formula, symmetry, functional, remark, ΔE_mix vs. C2/m ScBi2S4Cl and C2/m ScBi2Se4Cl [meV per atom]
ScBi2Se2S2Cl, #8, DFT-HSE06, doubtful: it includes the strain energy of another functional's geometry, 4.187